According to r2SCAN shifted to the HSE06 gap with spin–orbit coupling, rhombohedral Fr3B12H12At (R-3m, no. 166) has a photon energy at which the direct absorption coefficient reaches 1 μm⁻¹ of 4.12 eV, a computed excess of the optical onset over the energy gap of 0.07 eV, a photon energy at which the direct absorption coefficient reaches 10 μm⁻¹ of 5.31 eV, a coefficient of direct absorption for 589 nm light of 0.00 per μm and an ideal solar cell efficiency for a 0.5 μm thick absorber with direct absorption only of 0.0 %.